Relaxed structures from a DFT study of these cases:
- an S vacancy with added F near the interface of amorphous Al2O3 on monolayer MoS2
- an S vacancy near the interface of amorphous Al2O3 on monolayer MoS2

They can include metastable forms and reference structures, such as a clean host or a free molecule. Learned potentials proposed many of the starting structures, and made any amorphous part.

A periodic cell (Al60FH8Mo16O94S32, charge +1), relaxed in r2SCAN+rVV10:
211
Lattice="12.6898 0 0 0 10.9897 0 0 0 19.6064" pbc="T T T"
S 3.765 1.482 1.643
S 6.932 1.485 1.648
S 10.098 1.487 1.638
S 5.348 4.224 1.644
S 8.511 4.231 1.643
S 11.694 4.233 1.622
S 0.595 6.98 1.614
S 3.77 6.973 1.629
S 6.928 6.978 1.641
S 10.088 6.988 1.626
S 2.186 9.725 1.632
S 5.353 9.726 1.638
S 8.509 9.731 1.642
S 11.672 9.729 1.636
S 0.576 1.494 1.687
S 2.18 4.234 1.654
Mo 2.175 0.564 3.194
Mo 5.349 0.563 3.203
Mo 8.515 0.569 3.2
Mo 11.683 0.565 3.193
Mo 0.585 3.334 3.211
Mo 3.761 3.314 3.204
Mo 6.933 3.316 3.207
Mo 10.108 3.326 3.19
Mo 2.179 6.07 3.183
Mo 5.346 6.055 3.194
Mo 8.511 6.062 3.193
Mo 11.687 6.076 3.164
Mo 0.582 8.809 3.17
Mo 3.769 8.801 3.187
Mo 6.929 8.812 3.201
Mo 10.098 8.814 3.191
S 0.584 1.487 4.749
S 3.757 1.472 4.742
S 10.112 1.495 4.734
S 2.179 4.251 4.75
S 11.687 4.267 4.714
S 0.584 6.983 4.725
S 3.763 6.973 4.746
S 6.926 6.971 4.747
S 10.106 6.983 4.73
S 2.17 9.701 4.711
S 11.693 9.719 4.737
S 6.933 1.481 4.76
S 5.347 4.228 4.756
S 8.525 4.235 4.756
S 5.349 9.723 4.75
S 8.521 9.725 4.754
H 2.963 0.097 7.151
O 11.237 3.383 7.268
H 7.977 8.042 7.315
H 3.266 2.281 7.364
O 2.084 10.818 7.442
H 9.122 0.404 7.49
O 2.293 2.507 7.455
O 4.949 2.139 7.638
O 11.443 6.436 7.655
O 8.314 7.23 7.729
O 0.452 8.739 7.69
O 10.373 9.164 7.684
O 6.293 10.163 7.73
O 12.281 0.58 7.84
O 9.344 1.307 7.766
O 6.595 4.785 7.876
F 3.921 9.247 7.947
Al 11.065 1.864 8.006
O 3.763 4.827 8.015
O 0.879 5.158 7.986
Al 11.831 4.736 8.133
O 2.392 7.309 8.1
Al 0.555 6.958 8.201
Al 10.099 7.526 8.169
Al 2.152 9.099 8.162
Al 11.86 9.838 8.221
Al 5.247 3.772 8.268
Al 5.728 0.732 8.37
Al 1.276 1.242 8.355
Al 2.135 4.013 8.468
O 5.476 7.304 8.51
Al 6.972 6.297 8.586
Al 3.856 6.497 8.652
Al 5.498 9.114 9.03
O 6.986 1.458 9.339
O 0.567 2.715 9.268
Al 8.786 1.616 9.53
O 4.823 10.919 9.694
O 2.253 0.95 9.846
O 10.681 1.993 9.757
O 11.499 4.675 9.873
O 0.08 7.22 9.924
O 10.042 7.162 9.863
O 1.969 9.399 9.932
O 11.962 9.933 10.011
O 2.735 3.735 10.119
O 5.33 3.667 10.087
O 9.318 0.083 10.239
O 7.499 6.288 10.292
O 6.85 9.267 10.271
O 3.63 6.234 10.426
Al 3.246 10.589 10.443
Al 1.772 2.41 10.73
O 8.254 2.928 10.653
Al 11.843 3.067 10.704
Al 11.425 6.267 10.705
O 4.432 8.733 10.677
Al 11.073 0.265 10.836
Al 6.484 2.484 10.756
Al 0.453 8.741 10.821
Al 3.979 4.584 11.081
Al 8.168 10.103 11.088
Al 8.885 7.183 11.276
O 12.457 1.26 11.399
Al 3.349 7.619 11.519
Al 5.626 9.945 11.581
O 0.585 3.371 11.829
Al 6.771 5.76 11.784
O 9.177 8.857 11.806
O 7.011 0.18 11.969
O 10.121 6.145 12.044
O 1.681 7.969 12.043
O 10.659 3.483 12.132
O 3.935 10.611 12.127
Al 8.914 3.322 12.206
O 2.53 1.833 12.316
O 5.266 5.081 12.276
O 12.488 5.774 12.256
O 11.988 8.47 12.304
O 5.957 2.43 12.465
O 10.569 10.874 12.546
O 2.823 4.553 12.624
O 7.655 4.459 12.69
O 7.698 6.92 12.744
Al 0.652 1.725 12.911
Al 10.506 9.169 13.038
Al 0.966 4.566 13.104
Al 10.939 4.981 13.107
Al 0.394 7.253 13.124
O 6.129 9.073 13.071
O 8.77 1.888 13.187
O 3.95 7.265 13.223
Al 3.072 0.151 13.537
Al 7.035 1.301 13.518
O 1.3 0.155 13.688
Al 10.277 1.15 13.705
Al 3.099 2.896 13.674
Al 6.046 3.92 13.666
Al 3.335 5.756 13.973
O 11.945 1.668 14.123
Al 8.071 5.815 14.087
O 1.502 6.041 14.127
Al 4.817 8.556 14.078
O 1.398 3.043 14.222
O 9.58 4.823 14.289
O 12.138 4.48 14.361
O 4.305 4.018 14.455
O 9.403 8.735 14.461
O 3.707 1.443 14.589
O 11.997 7.249 14.666
Al 7.459 9.206 14.727
O 3.57 9.725 14.678
O 6.907 10.962 14.736
O 6.786 2.673 14.762
O 6.513 5.347 14.794
O 11.649 9.859 14.901
Al 0.204 0.084 15.051
O 9.729 0.542 15.222
Al 12.549 2.95 15.431
O 5.944 8.364 15.411
Al 12.662 5.753 15.703
O 8.427 6.659 15.692
O 3.59 5.996 15.77
Al 10.084 7.239 15.761
Al 9.855 4.438 16.035
Al 12.482 8.499 15.96
Al 9.985 9.909 16.015
O 1.099 9.748 16.142
Al 4.375 4.464 16.219
O 0.467 1.388 16.264
Al 4.039 1.558 16.327
O 10.76 2.926 16.266
Al 2.851 9.689 16.29
O 10.929 5.777 16.417
O 8.191 9.715 16.407
Al 6.96 2.844 16.536
O 0.603 4.241 16.547
Al 7.013 0.118 16.591
Al 7.041 5.607 16.568
O 0.894 7.124 16.614
Al 9.799 1.505 16.686
O 5.684 1.413 16.831
O 3.307 3.134 16.774
O 8.274 4.22 16.756
O 10.847 8.466 16.772
O 5.855 4.188 17.027
O 2.998 0.304 17.113
O 8.099 1.536 17.112
Al 2.584 6.755 17.059
Al 5.502 8.201 17.103
O 3.583 8.302 17.157
O 10.517 0.107 17.5
Al 1.946 3.937 17.619
O 6.256 6.779 17.616
O 5.891 9.902 17.637
Al 1.362 0.86 17.657
H 11.279 10.973 18.085
O 2.603 5.427 18.175
H 5.253 10.393 18.165
O 1.54 2.44 18.563
H 0.537 9.927 18.775
O 0.454 10.882 18.77
H 1.049 2.439 19.398

A periodic cell (Al60FH8Mo16O94S32, charge -2, net moment 1 μB), relaxed in r2SCAN+rVV10:
211
Lattice="12.6898 0 0 0 10.9897 0 0 0 19.6064" pbc="T T T"
S 11.176 4.302 1.347
S 0.072 7.079 1.346
S 9.561 7.082 1.344
S 3.258 1.556 1.424
S 6.404 1.56 1.387
S 9.584 1.561 1.38
S 1.652 4.333 1.406
S 4.819 4.305 1.38
S 7.986 4.312 1.358
S 3.247 7.07 1.382
S 6.403 7.074 1.374
S 4.831 9.811 1.407
S 7.991 9.814 1.379
S 11.163 9.819 1.385
S 0.062 1.577 1.456
S 1.688 9.798 1.458
Mo 7.993 0.653 2.935
Mo 6.412 3.399 2.932
Mo 9.581 3.411 2.911
Mo 4.832 6.14 2.926
Mo 7.99 6.147 2.908
Mo 1.645 6.168 2.933
Mo 11.155 6.151 2.871
Mo 0.044 8.883 2.939
Mo 6.419 8.89 2.947
Mo 9.58 8.901 2.927
Mo 4.836 0.648 2.967
Mo 11.158 0.647 2.954
Mo 1.665 0.659 2.978
Mo 0.057 3.428 2.96
Mo 3.238 3.404 2.955
Mo 3.269 8.872 2.971
S 0.01 7.045 4.442
S 0.058 1.587 4.516
S 3.256 1.576 4.517
S 6.426 1.577 4.503
S 9.574 1.589 4.481
S 1.647 4.35 4.506
S 4.834 4.317 4.496
S 8.003 4.323 4.472
S 11.146 4.356 4.461
S 3.26 7.034 4.49
S 6.42 7.049 4.489
S 9.585 7.057 4.455
S 1.645 9.783 4.505
S 4.846 9.802 4.523
S 8.007 9.811 4.495
S 11.161 9.804 4.499
F 1.482 7.097 6.492
H 1.999 10.664 6.642
H 8.554 6.895 6.772
H 9.045 1.61 6.937
H 3.293 2.357 7.329
O 11.559 3.517 7.318
O 2.343 2.691 7.412
O 2.37 10.971 7.484
O 11.732 6.518 7.73
O 8.668 6.913 7.734
O 10.68 9.147 7.745
O 9.5 1.59 7.784
O 4.859 2.129 7.83
O 12.42 0.674 7.86
O 6.822 4.619 8.029
Al 11.259 2.03 8.08
O 4.055 4.892 8.092
Al 0.9 7.163 8.124
O 0.87 9.007 8.054
Al 12.151 4.852 8.217
Al 10.379 7.533 8.23
Al 1.402 1.373 8.284
O 1.19 5.316 8.265
Al 12.096 9.92 8.316
Al 5.429 3.683 8.428
Al 2.438 4.16 8.443
O 4.726 10.017 8.45
O 2.978 7.726 8.508
Al 2.592 9.457 8.549
Al 7.28 6.134 8.641
O 5.801 7.212 8.612
Al 5.331 0.703 8.725
Al 4.143 6.504 8.803
O 6.995 1.165 9.178
O 0.576 2.731 9.321
Al 8.75 1.494 9.439
Al 5.636 8.811 9.373
O 2.45 1.164 9.714
O 10.773 1.976 9.821
O 11.663 4.737 9.939
O 10.222 7.2 9.935
O 0.321 7.321 9.975
O 2.863 3.827 10.126
O 12.112 9.982 10.111
O 9.434 0.037 10.208
O 5.465 3.502 10.241
O 6.989 9.403 10.291
O 2.257 9.751 10.332
O 7.715 6.215 10.364
O 4.986 0.655 10.533
O 3.928 6.194 10.564
Al 1.827 2.542 10.652
O 8.165 2.62 10.707
Al 11.934 3.09 10.712
Al 11.671 6.346 10.74
Al 11.17 0.302 10.843
Al 6.361 1.988 10.897
O 4.754 8.653 10.898
Al 0.674 8.834 10.89
Al 3.261 0.216 10.977
Al 4.181 4.503 11.153
Al 8.327 10.114 11.154
Al 9.072 7.137 11.348
O 12.57 1.235 11.452
Al 3.546 7.606 11.619
Al 6.96 5.632 11.84
Al 5.748 9.995 11.774
O 0.708 3.348 11.858
O 9.281 8.831 11.872
O 7.173 0.22 12.053
Al 8.982 3.164 12.132
O 10.721 3.471 12.11
O 10.364 6.203 12.128
O 1.881 7.931 12.124
O 2.687 1.711 12.153
O 0.011 5.744 12.304
O 5.44 5.014 12.406
O 12.186 8.473 12.38
O 4.052 10.425 12.448
O 10.662 10.839 12.567
O 5.973 2.333 12.673
O 7.834 4.345 12.735
O 3.034 4.402 12.658
O 7.875 6.819 12.788
Al 0.815 1.655 12.899
Al 1.161 4.502 13.136
Al 11.093 4.929 13.114
Al 10.656 9.123 13.058
Al 0.597 7.214 13.162
O 6.344 9.057 13.208
O 8.916 1.848 13.271
O 4.146 7.194 13.293
O 1.482 0.082 13.716
Al 7.185 1.287 13.664
Al 3.32 2.753 13.672
Al 10.42 1.097 13.754
Al 6.174 3.853 13.786
Al 3.226 10.85 13.873
Al 3.594 5.63 14.011
O 12.104 1.595 14.136
Al 8.251 5.737 14.137
O 1.59 2.903 14.179
O 1.735 5.916 14.18
Al 5.043 8.425 14.18
O 9.776 4.801 14.347
O 12.323 4.396 14.363
O 9.589 8.657 14.512
O 4.413 3.926 14.6
O 3.832 1.306 14.674
O 12.268 7.198 14.72
O 6.697 5.282 14.844
Al 7.613 9.177 14.784
O 7.064 10.936 14.845
O 6.97 2.639 14.882
O 3.791 9.533 14.933
O 11.806 9.809 14.977
Al 0.374 0.003 15.074
O 9.88 0.487 15.268
Al 0.017 2.868 15.426
O 6.157 8.282 15.523
Al 0.176 5.683 15.712
O 3.884 6.039 15.755
O 8.595 6.574 15.765
Al 10.233 7.178 15.82
Al 12.67 8.424 16.034
Al 10.014 4.389 16.086
O 1.313 9.633 16.098
Al 10.165 9.853 16.071
O 0.647 1.315 16.258
O 10.919 2.863 16.294
Al 4.204 1.44 16.417
O 11.126 5.717 16.436
Al 4.394 4.444 16.471
Al 3.018 9.559 16.513
O 8.375 9.65 16.459
Al 7.101 2.782 16.645
O 0.778 4.154 16.551
Al 7.186 5.524 16.617
Al 7.192 0.047 16.689
Al 9.956 1.441 16.741
O 1.11 7.015 16.701
O 8.433 4.153 16.826
O 11.026 8.389 16.818
O 5.847 1.33 16.922
O 3.423 2.95 16.851
Al 2.821 6.678 17.043
O 5.975 4.122 17.082
O 3.132 0.208 17.228
O 8.262 1.475 17.196
Al 5.706 8.113 17.214
O 3.777 8.195 17.35
O 10.662 0.034 17.536
Al 1.48 0.789 17.688
Al 2.073 3.779 17.65
O 6.438 6.677 17.698
O 6.083 9.813 17.73
O 3.052 5.188 17.936
H 11.466 10.863 18.073
H 5.586 10.228 18.446
O 0.414 10.716 18.511
O 1.566 2.352 18.594
H 0.667 10.164 19.259
H 0.949 2.359 19.354

A periodic cell (Al60FH8Mo16O94S32, charge -3, net moment 2 μB), relaxed in r2SCAN+rVV10:
211
Lattice="12.6898 0 0 0 10.9897 0 0 0 19.6064" pbc="T T T"
S 3.487 2.069 1.384
S 6.608 2.061 1.407
S 9.729 2.066 1.401
S 1.815 4.749 1.419
S 5.016 4.811 1.395
S 8.185 4.811 1.414
S 11.35 4.767 1.435
S 0.233 7.489 1.375
S 3.414 7.539 1.388
S 6.598 7.562 1.415
S 9.769 7.554 1.435
S 5.022 10.298 1.407
S 8.195 10.292 1.436
S 0.213 1.998 1.545
S 1.824 10.309 1.488
S 11.346 10.297 1.505
Mo 1.818 6.601 2.946
Mo 1.961 1.203 3.001
Mo 5.026 1.157 2.967
Mo 8.173 1.155 2.982
Mo 11.222 1.177 3.036
Mo 0.24 3.87 3.016
Mo 3.454 3.873 2.963
Mo 6.592 3.897 2.96
Mo 9.742 3.872 2.99
Mo 5.004 6.635 2.958
Mo 8.174 6.637 2.972
Mo 11.36 6.603 2.98
Mo 0.241 9.235 2.998
Mo 3.435 9.368 2.956
Mo 6.598 9.384 2.979
Mo 9.758 9.368 3.017
S 0.257 2.01 4.545
S 6.59 2.072 4.532
S 1.859 4.787 4.531
S 5.018 4.812 4.515
S 8.16 4.813 4.533
S 11.337 4.789 4.545
S 3.394 7.548 4.482
S 6.581 7.55 4.526
S 9.764 7.523 4.547
S 1.828 10.293 4.496
S 5.004 10.299 4.522
S 3.503 2.086 4.565
S 9.69 2.082 4.597
S 0.26 7.457 4.567
S 8.167 10.3 4.553
S 11.373 10.279 4.553
H 2.281 10.595 6.595
F 4.568 6.636 6.679
H 8.441 6.671 6.764
H 9.049 1.455 6.954
O 11.509 3.259 7.292
H 3.323 2.077 7.402
O 2.35 2.348 7.505
O 2.361 10.622 7.573
O 11.668 6.294 7.739
O 8.613 6.647 7.718
O 9.516 1.331 7.787
O 4.887 1.881 7.809
O 0.575 8.607 7.813
O 10.494 8.945 7.761
O 12.423 0.42 7.892
O 6.759 4.398 8.017
Al 11.256 1.774 8.059
O 3.938 4.553 8.116
O 1.104 5.058 8.114
Al 12.052 4.6 8.169
Al 10.271 7.311 8.208
O 5.204 9.817 8.196
Al 4.138 6.319 8.305
Al 0.737 6.838 8.297
O 2.623 7.312 8.259
Al 2.214 9.011 8.328
Al 11.938 9.688 8.268
Al 1.415 1.074 8.399
Al 5.362 3.465 8.41
Al 2.328 3.859 8.507
Al 5.526 0.479 8.617
Al 7.23 5.891 8.664
O 5.816 6.979 8.782
O 7.075 1.07 9.196
Al 5.752 8.63 9.319
O 0.642 2.502 9.362
Al 8.81 1.358 9.473
O 10.798 1.788 9.813
O 2.416 0.805 9.879
O 11.649 4.518 9.911
O 10.178 7.009 9.923
O 0.224 7.088 10.013
O 2.115 9.331 10.075
O 12.079 9.781 10.07
O 5.417 3.325 10.223
O 2.804 3.59 10.188
O 9.443 10.858 10.222
O 5.057 0.353 10.427
O 7.749 5.994 10.362
O 3.841 6.089 10.409
O 7.009 9.15 10.419
Al 3.408 10.531 10.644
O 8.201 2.519 10.703
Al 11.954 2.892 10.731
O 4.545 8.717 10.673
Al 1.875 2.248 10.78
Al 11.567 6.106 10.752
Al 11.175 0.125 10.857
Al 6.376 1.874 10.857
Al 0.57 8.615 10.907
Al 4.117 4.428 11.072
Al 8.353 9.957 11.205
Al 9.029 7.003 11.352
O 12.575 1.064 11.473
Al 3.482 7.464 11.466
Al 5.76 9.936 11.7
Al 6.913 5.505 11.816
O 0.671 3.193 11.897
O 9.325 8.678 11.905
O 7.199 0.113 12.035
O 10.704 3.317 12.124
O 10.279 5.999 12.109
O 1.818 7.792 12.07
Al 8.952 3.07 12.15
O 5.377 4.903 12.343
O 12.621 5.604 12.304
O 2.636 1.643 12.362
O 12.144 8.346 12.399
O 3.962 10.266 12.353
O 5.977 2.208 12.629
O 2.953 4.363 12.647
O 10.619 10.735 12.578
O 7.777 4.236 12.737
O 7.804 6.717 12.764
Al 0.759 1.565 12.964
Al 1.106 4.403 13.144
Al 11.031 4.783 13.142
O 6.26 8.99 13.149
Al 0.55 7.078 13.169
O 4.097 7.139 13.175
Al 10.658 9.036 13.153
O 8.867 1.763 13.296
Al 7.143 1.194 13.655
Al 3.226 2.726 13.724
Al 3.136 10.932 13.696
O 1.374 10.981 13.745
Al 10.363 1.002 13.76
Al 6.105 3.744 13.755
Al 3.538 5.593 13.941
Al 8.173 5.633 14.12
O 1.662 5.867 14.15
Al 4.9 8.432 14.089
O 12.025 1.523 14.155
O 1.506 2.869 14.266
O 12.244 4.312 14.401
O 9.695 4.686 14.354
O 9.491 8.558 14.532
O 4.361 3.877 14.568
O 3.796 1.263 14.664
O 12.151 7.077 14.713
O 6.618 5.185 14.81
Al 7.503 9.085 14.769
O 3.662 9.549 14.817
O 6.983 10.846 14.829
O 6.889 2.543 14.871
O 11.707 9.686 14.901
Al 0.282 10.878 15.097
O 9.809 0.38 15.268
Al 12.63 2.779 15.464
O 6.009 8.234 15.453
O 3.807 5.994 15.685
O 8.496 6.479 15.746
Al 0.046 5.58 15.751
Al 10.131 7.085 15.816
Al 12.574 8.308 16.019
Al 9.913 4.286 16.101
O 1.191 9.527 16.082
Al 10.047 9.749 16.08
O 0.536 1.21 16.282
O 10.825 2.767 16.31
Al 4.119 1.368 16.405
Al 4.305 4.398 16.433
Al 2.917 9.525 16.406
O 11.007 5.625 16.46
O 8.261 9.552 16.455
Al 7.005 2.695 16.637
O 0.669 4.074 16.602
Al 7.081 5.437 16.59
Al 9.871 1.337 16.746
O 1.002 6.914 16.682
Al 7.088 10.949 16.681
O 3.343 2.892 16.804
O 8.33 4.066 16.825
O 10.936 8.299 16.803
O 5.76 1.252 16.92
Al 2.731 6.62 16.97
O 5.88 4.044 17.052
Al 5.576 8.044 17.147
O 3.027 0.142 17.186
O 8.174 1.381 17.177
O 3.663 8.149 17.246
O 10.574 10.911 17.529
Al 2.015 3.708 17.646
O 6.309 6.609 17.63
Al 1.395 0.721 17.718
O 5.969 9.727 17.7
O 3.001 5.131 17.858
H 11.379 10.757 18.073
H 5.52 10.116 18.464
O 0.324 10.622 18.498
O 1.533 2.285 18.597
H 0.51 10.202 19.343
H 0.968 2.307 19.42

A periodic cell (Al60FH8Mo16O94S32, charge +1), relaxed in HSE06+D3(BJ):
211
Lattice="12.6898 0 0 0 10.9897 0 0 0 19.6064" pbc="T T T"
S 3.684 1.587 1.526
S 6.869 1.578 1.517
S 10.031 1.575 1.532
S 2.078 4.301 1.538
S 5.28 4.297 1.502
S 8.452 4.318 1.52
S 11.622 4.319 1.528
S 0.492 7.073 1.494
S 3.69 7.067 1.542
S 6.887 7.073 1.501
S 10.027 7.081 1.514
S 2.095 9.842 1.512
S 5.289 9.844 1.505
S 8.45 9.821 1.522
S 11.588 9.821 1.538
S 0.477 1.593 1.596
Mo 2.043 6.129 3.046
Mo 5.337 6.115 3.038
Mo 11.61 6.165 3.049
Mo 0.503 8.901 3.043
Mo 3.697 8.966 3.042
Mo 2.093 0.673 3.065
Mo 5.283 0.672 3.058
Mo 8.443 0.66 3.065
Mo 11.6 0.653 3.087
Mo 0.506 3.419 3.106
Mo 3.686 3.415 3.067
Mo 6.861 3.401 3.059
Mo 10.034 3.411 3.068
Mo 8.456 6.157 3.053
Mo 6.862 8.906 3.052
Mo 10.024 8.901 3.073
S 3.699 7.067 4.361
S 0.502 1.574 4.626
S 3.69 1.581 4.596
S 6.863 1.579 4.605
S 10.02 1.581 4.61
S 2.098 4.328 4.621
S 5.287 4.306 4.603
S 8.448 4.323 4.601
S 11.6 4.354 4.602
S 0.489 7.079 4.593
S 6.882 7.073 4.59
S 10.033 7.07 4.598
S 2.08 9.819 4.564
S 5.287 9.842 4.596
S 8.438 9.818 4.607
S 11.617 9.804 4.61
F 3.725 7.089 5.931
H 1.866 10.596 6.623
H 8.309 6.994 6.796
H 9.12 2.331 7.234
H 3.225 2.354 7.328
O 2.254 2.65 7.346
O 11.358 3.558 7.343
O 2.259 10.903 7.445
O 11.638 6.611 7.701
O 8.497 6.916 7.737
O 10.548 9.164 7.651
O 12.345 0.667 7.839
O 4.712 2.066 7.782
O 9.468 1.751 7.913
O 0.741 8.917 7.864
O 6.607 4.597 8.018
O 3.822 4.81 8.138
Al 11.993 4.928 8.137
O 1.06 5.369 8.068
Al 1.348 1.329 8.217
Al 11.305 2.091 8.237
Al 10.221 7.58 8.207
Al 11.986 9.898 8.233
Al 0.761 7.17 8.33
Al 5.223 3.633 8.428
O 2.702 7.599 8.379
O 4.523 9.924 8.447
Al 2.163 4.059 8.494
Al 2.503 9.402 8.506
Al 7.092 6.104 8.636
O 5.583 7.161 8.61
Al 5.137 0.645 8.719
Al 3.928 6.43 8.815
O 6.807 1.113 9.142
O 0.495 2.786 9.161
Al 8.522 1.446 9.409
Al 5.493 8.757 9.393
O 2.355 1.128 9.66
O 11.555 4.875 9.867
O 10.08 7.254 9.907
O 10.911 1.969 9.992
O 0.215 7.348 10.019
O 12.008 9.934 10.013
O 9.352 0.088 10.162
O 5.229 3.408 10.213
O 2.59 3.768 10.179
O 6.858 9.389 10.249
O 7.575 6.222 10.333
O 2.139 9.689 10.258
O 4.841 0.57 10.521
O 8.007 2.615 10.647
O 3.676 6.176 10.561
Al 1.567 2.383 10.652
Al 11.729 3.356 10.735
Al 11.234 0.324 10.826
Al 11.506 6.454 10.768
Al 6.193 1.95 10.876
O 4.626 8.592 10.911
Al 0.564 8.883 10.921
Al 3.107 0.177 10.968
Al 3.965 4.462 11.126
Al 8.213 10.148 11.075
Al 8.909 7.183 11.328
O 0.192 0.931 11.392
Al 3.401 7.581 11.658
O 0.461 3.269 11.839
Al 6.814 5.647 11.805
O 9.14 8.877 11.837
Al 5.614 9.991 11.751
O 7.044 0.22 11.992
Al 8.813 3.163 12.082
O 10.517 3.602 12.053
O 10.225 6.293 12.117
O 1.742 7.962 12.145
O 2.594 1.697 12.154
O 5.298 4.991 12.297
O 12.544 5.731 12.253
O 12.036 8.452 12.316
O 3.894 10.381 12.434
O 10.64 10.865 12.497
O 5.87 2.316 12.632
O 2.849 4.408 12.652
O 7.69 4.358 12.699
O 7.719 6.834 12.75
Al 0.752 1.566 12.925
Al 10.527 9.144 13.005
Al 0.979 4.461 13.097
Al 10.926 5.004 13.108
Al 0.442 7.198 13.129
O 8.817 1.837 13.207
O 6.193 9.068 13.188
O 3.99 7.163 13.335
Al 7.077 1.289 13.617
Al 3.183 2.744 13.62
Al 10.312 1.081 13.706
Al 6.073 3.85 13.689
O 1.403 0.068 13.816
Al 3.137 10.87 13.88
Al 3.363 5.625 14.019
O 11.991 1.581 14.083
O 1.454 2.891 14.136
Al 8.09 5.77 14.114
O 1.535 5.912 14.139
Al 4.894 8.441 14.16
O 12.162 4.386 14.307
O 9.625 4.863 14.32
O 4.325 3.916 14.478
O 9.46 8.692 14.457
O 3.729 1.339 14.662
O 12.074 7.188 14.658
Al 7.472 9.185 14.744
O 6.868 2.656 14.822
O 6.539 5.287 14.817
O 6.943 10.947 14.793
O 3.638 9.532 14.933
O 11.712 9.79 14.922
Al 0.237 0.013 15.107
O 9.777 0.467 15.213
Al 12.575 2.875 15.38
O 6.015 8.28 15.486
Al 0.047 5.685 15.654
O 8.455 6.615 15.72
Al 10.122 7.165 15.747
O 3.619 5.882 15.822
Al 9.905 4.394 16.034
Al 12.524 8.42 15.975
Al 10.024 9.831 16.006
O 10.79 2.862 16.221
Al 4.442 4.366 16.228
O 0.486 1.341 16.262
O 1.121 9.688 16.262
Al 4.084 1.483 16.404
O 11.005 5.716 16.401
O 8.24 9.665 16.414
O 0.669 4.158 16.467
Al 2.867 9.565 16.508
Al 7.069 0.065 16.625
Al 7.025 2.798 16.581
Al 7.094 5.554 16.595
O 0.959 7.053 16.599
Al 9.843 1.44 16.667
O 3.367 3.062 16.821
O 8.337 4.177 16.785
O 10.885 8.387 16.764
O 5.735 1.354 16.883
O 8.158 1.483 17.135
O 5.912 4.128 17.06
Al 2.622 6.65 17.107
O 3.016 0.241 17.196
Al 5.567 8.118 17.172
O 3.628 8.176 17.317
O 10.561 0.05 17.484
Al 1.969 3.866 17.593
Al 1.361 0.81 17.664
O 6.319 6.697 17.676
O 5.952 9.825 17.68
H 11.32 10.943 18.074
O 2.567 5.341 18.224
H 5.383 10.293 18.294
O 1.531 2.395 18.54
H 0.456 9.917 18.735
O 0.419 10.87 18.776
H 0.993 2.416 19.342
